Simulation summary

Compound  Space group  Functional  Result
tetragonal AsLa2O2PPd2  P4mm, tetragonal  HSE06  calculated electronic band gap 0.00 eV
tetragonal AlAuV2  P4/mmm, tetragonal  r2SCAN  atomic volume 14.9 Å^3/atom
monoclinic Al2As3Ga  Cc, monoclinic  r2SCAN  G-modulus 45.7 GPa; E-modulus 114 GPa; negative ratio of transverse to axial strain 0.25; theoretical density 4.22 g cm⁻³; incompressibility K 74.8 GPa; AU 0.48
Sr4Ga3Al  Pmm2  r2SCAN  Vzz(Al) -1.33 ×10²¹ V/m²; η of the EFG at Al 0.16; Al quadrupolar coupling constant CQ (absolute value) 4.73 MHz; maximum aluminum nuclear quadrupole resonance (NQR) frequency 1.41 MHz
CrRu2Ir  P4/mmm  r2SCAN  Cr 3d electron count per atom (filled states) 4.9; occupied Cr 3d band center relative to the Fermi level -2.27 eV; Ru 4d electron count per atom (filled states) 7.2; occupied Ru 4d band center relative to the Fermi level -3.03 eV; Ir 5d electron count per atom (filled states) 7.8; occupied Ir 5d band center relative to the Fermi level -3.54 eV
orthorhombic BaGa4Mg2  Immm, orthorhombic  r2SCAN  B0 46 GPa
tetragonal AlCaHfIr2  I-4m2, tetragonal  r2SCAN  bare plasma frequency ωpl 3.71 eV; rms electron group velocity at EF 4.86 ×10⁵ m/s; ρ0λ product 18.4 ×10⁻¹⁶ Ω m²; lowest plasma frequency ωp 3.51 eV; ħω_p (max) 4.09 eV; resistivity scaling figure of merit ρλ for the best axis 14.8 ×10⁻¹⁶ Ω m²
monoclinic CrCuS4Ti  P2, monoclinic  r2SCAN shifted to the HSE06 gap  refractive index in the long-wavelength limit 3.66; clamped-ion dielectric permittivity ε(∞) 13.4; real refractive index (589 nm) 3.80; optical birefringence (λ → ∞) 0.246; 589 nm birefringence 0.960; threshold energy for direct absorption of 1 per micrometer 1.15 eV